First-principles data

compound	functional	result
interface between Ir(001) and orthorhombic perovskite-structured LaScO3(100)	r2SCAN+rVV10 with HSE06 band edges	electron injection barrier 2.66 eV
film of LaSe(100) on GaSb(100)	r2SCAN+rVV10	shortest film–substrate distance 3.15 angstrom; interface dipole -1.73 eV